## RbCuS in P63/mmc
PBEsol results
bulk modulus K: 47 GPa